Simulation summary

wurtzite aluminium nitride in P6_3mc, (Ge_Al + Ge_Al) complex, charge -1, spin 1/2, about Cs symmetry, nucleus: Al with 4 N at 1.87 to 1.89 Å, 3.24 Å from the atom with the most spin, mean of 2 alike | r2SCAN on HSE06 geometries (remark: this charge is never the stable one) | ²⁷Al quadrupolar coupling constant 1.66 MHz | N↑ − N↓ in the atom's Voronoi cell 0.012 electrons
corundum (aluminum(III) oxide), (C_O + C_O) complex, charge +1, spin 1/2, about C1 symmetry, nucleus: Al with 3 O at 1.74 to 1.80 Å and 2 C at 2.02 to 2.06 Å, 2.02 Å from the atom with the most spin | r2SCAN on HSE06 geometries | ²⁷Al quadrupolar coupling constant -9.30 MHz | N↑ − N↓ in the atom's Voronoi cell 0.015 electrons